First-principles data

formula  symmetry  theory  volume [Å³ per atom]
As2GeLi2Mg4  Imm2  r2SCAN  20
Fe2NaO5Pr  P2_12_12_1  r2SCAN  13